First-principles data

Calculations on O atom adsorbed on an otherwise clean α-MoO3(010) slab (coverage 0.77 per nm²) with r2SCAN+rVV10 yield a slab deformation energy of 1.37 eV, an interaction energy of the deformed adsorbate and surface of -3.45 eV, a non-local van der Waals contribution to the adsorption energy of -0.11 eV, a zero-point energy change upon adsorption (ΔZPE) of 0.09 eV and a highest normal-mode wavenumber of the adsorbate in the harmonic approximation of 993 cm-1.
Calculations on InCl3 adsorbed on the hydroxylated (10-10) surface of wurtzite ZnO carrying 3.0 terminal OH, 3.0 bridging OH and 3.0 H2O per nm² (coverage 0.75 per nm², intact) with r2SCAN+rVV10 (remark: a bond of the surface opens) yield a slab deformation energy of 2.61 eV, an energy cost of distorting the adsorbate from its free geometry to its adsorbed geometry of 1.66 eV, an interaction energy of the deformed adsorbate and surface of -6.69 eV, a non-local van der Waals contribution to the adsorption energy of -0.52 eV, a zero-point energy change upon adsorption (ΔZPE) of 0.03 eV and a highest normal-mode wavenumber of the adsorbate in the harmonic approximation of 330 cm-1.
Calculations on SiCl4 on α-cristobalite SiO2(101) with 4.9 Si-CH3/nm² (coverage 0.61 per nm², intact) with r2SCAN+rVV10 yield a slab deformation energy of 0.05 eV, an energy cost of distorting the adsorbate from its free geometry to its adsorbed geometry of 0.00 eV, an interaction energy of the deformed adsorbate and surface of -0.34 eV, a non-local van der Waals contribution to the adsorption energy of -0.29 eV, a zero-point energy change upon adsorption (ΔZPE) of 0.01 eV and a highest normal-mode wavenumber of the adsorbate in the harmonic approximation of 615 cm-1.
With r2SCAN+rVV10, we obtain for SiH3(NMe2) adsorbed on TiN(111), with a full layer of NH in the places of the next N (coverage 1.08 per nm², intact) (remark: an idealized termination) a slab deformation energy of 0.01 eV, an energy cost of distorting the adsorbate from its free geometry to its adsorbed geometry of 0.00 eV, an interaction energy of the deformed adsorbate and surface of -0.49 eV and a non-local van der Waals contribution to the adsorption energy of -0.33 eV.